wurtzite magnesium telluride, Sb(Te) defect, sublattice concentration 1/18
functional: WC
calculated widest gap near the Fermi level: 2.143 eV
calculated gap between filled and empty levels: 0.000 eV
experiment: undoped MgTe (β, wurtzite, P63mc): band gap 3.49 eV (direct)